First-principles data

According to r2SCAN, Ga migration by the vacancy mechanism in Ti2AlC (P63/mmc) (on Al's site, paired with a vacancy of Al) has a m_Ga at the TS of 0 Bohr magnetons, a saddle-point relaxation volume of 0.9 Å^3, a nearest gallium-titanium distance at the transition state of 2.86 Å and a nearest gallium-aluminum distance at the transition state of 3.04 Å.